We ran r2SCAN, of the electrons alone, at long wavelengths on Rb2Te3 [Pnma] and found that its birefringence magnitude is 1.385 and its optical refractive index is 2.764.
When K2Li2Be3F10 [#18] is calculated with r2SCAN, of the electrons alone, at long wavelengths, the birefringence magnitude is 0.016 and the optical refractive index is 1.293.
When Rb2AuP [Cmcm] is calculated with r2SCAN, of the electrons alone, at long wavelengths, the birefringence magnitude is 0.649 and the optical refractive index is 2.438.
We ran r2SCAN, of the electrons alone, at long wavelengths on CaMg2Sb2 [#164] and found that its birefringence magnitude is 0.063 and its optical refractive index is 2.984.
When Bi(BF4)F2 [#4] is calculated with r2SCAN, of the electrons alone, at long wavelengths, the birefringence magnitude is 0.101 and the optical refractive index is 1.599.
When TlSCN [Pbcm] is calculated with r2SCAN, of the electrons alone, at long wavelengths, the birefringence magnitude is 0.245 and the optical refractive index is 2.161.
When KBi(IO3)4 [#18] is calculated with r2SCAN, of the electrons alone, at long wavelengths, the birefringence magnitude is 0.038 and the optical refractive index is 2.102.
We ran r2SCAN, of the electrons alone, at long wavelengths on defect chalcopyrite cadmium gallium sulfide and found that its birefringence magnitude is 0.007 and its optical refractive index is 2.330. Experimentally, CdGa2S4 (I-4) has a refractive index of 2.3 (single crystal, at 500 nm, in the basal plane).
We ran HSE06, of the electrons alone, at long wavelengths on glaserite-type K3NaMo2O8 [#164] and found that its birefringence magnitude is 0.026 and its optical refractive index is 1.585.
When CsPt2Se3 [#166] is calculated with r2SCAN, of the electrons alone, at long wavelengths, the birefringence magnitude is 1.142 and the optical refractive index is 2.900.
We ran r2SCAN, of the electrons alone, at long wavelengths on BaAu2P4 [#70] and found that its birefringence magnitude is 0.692 and its optical refractive index is 3.451.
When barium metaantimonate (BaSb2O6) [#162] is calculated with r2SCAN, of the electrons alone, the birefringence magnitude is 0.130 and the optical refractive index is 1.802.
When bismuth sulfide iodide (BiSI) [#156] is calculated with r2SCAN, of the electrons alone, the birefringence magnitude is 0.738 and the optical refractive index is 2.891.
When sodium yttrium chloride (Na3YCl6) [#148] is calculated with r2SCAN, of the electrons alone, at long wavelengths, the birefringence magnitude is 0.035 and the optical refractive index is 1.600.
We ran r2SCAN, of the electrons alone on Si(CN2)2 [P-4] and found that its birefringence magnitude is 0.319 and its optical refractive index is 1.609.
We ran r2SCAN, of the electrons alone, at long wavelengths on K2HgF4 [#139] and found that its birefringence magnitude is 0.047 and its optical refractive index is 1.518.
We ran r2SCAN, of the electrons alone, at long wavelengths on SrTiN2 [#129] and found that its birefringence magnitude is 0.174 and its optical refractive index is 2.696.
We ran r2SCAN, of the electrons alone, at long wavelengths on ZnGa2ZrN4 [#160] and found that its birefringence magnitude is 0.144 and its optical refractive index is 2.612.
We ran r2SCAN, of the electrons alone, at long wavelengths on B-vanadia [#15] and found that its birefringence magnitude is 0.837 and its optical refractive index is 2.844. In experiments on V2O5 (Pmmn), the refractive index is 2.42.
We ran r2SCAN, of the electrons alone, at long wavelengths on AcBO3 [R3m] and found that its birefringence magnitude is 0.109 and its optical refractive index is 1.878.
We ran r2SCAN, of the electrons alone on KPb3SbTe5 [C2/m] and found that its birefringence magnitude is 0.767 and its optical refractive index is 4.181.
We ran r2SCAN, of the electrons alone, at long wavelengths on magnesium hexafluorostannate (MgSnF6) [#148] and found that its birefringence magnitude is 0.004 and its optical refractive index is 1.442.
When Ca(SCN)2 [P21/c] is calculated with r2SCAN, of the electrons alone, at long wavelengths, the birefringence magnitude is 0.504 and the optical refractive index is 1.808.
When SnP2S6 [#146] is calculated with r2SCAN, of the electrons alone, at long wavelengths, the birefringence magnitude is 0.477 and the optical refractive index is 2.494.
When tin(II) bromide iodide (SnIBr) [#62] is calculated with r2SCAN, of the electrons alone, the birefringence magnitude is 0.337 and the optical refractive index is 2.506.
When LiCaN [#62] is calculated with r2SCAN, of the electrons alone, at long wavelengths, the birefringence magnitude is 0.072 and the optical refractive index is 2.296.
We ran r2SCAN, of the electrons alone, at long wavelengths on NaGeTaO5 [#15] and found that its birefringence magnitude is 0.152 and its optical refractive index is 1.927.
We ran r2SCAN, of the electrons alone, at long wavelengths on Zr2MoO6F2 [#35] and found that its birefringence magnitude is 0.528 and its optical refractive index is 2.141.
When KLiBe2F6 [#1] is calculated with r2SCAN, of the electrons alone, at long wavelengths, the birefringence magnitude is 0.006 and the optical refractive index is 1.350.
We ran r2SCAN, of the electrons alone, at long wavelengths on HgAlS2 [#14] and found that its birefringence magnitude is 0.310 and its optical refractive index is 2.487.
When AgAsS2 [#36] is calculated with r2SCAN, of the electrons alone, at long wavelengths, the birefringence magnitude is 0.469 and the optical refractive index is 3.200. Measurements on AgAsS2 (smithite, C2/c) find a refractive index of 3.27 (at 589 nm, single value for biaxial crystal). Measurements on AgAsS2 (trechmannite, R-3) find a size of the birefringence of 0.05 (at 589 nm).
We ran r2SCAN, of the electrons alone, at long wavelengths on β-arsenic(III) telluride [#166] and found that its birefringence magnitude is 2.111 and its optical refractive index is 7.017. When As2Te3 (phase not stated) is measured, the refractive index is 3.8 (film, wavelength 1-8 um).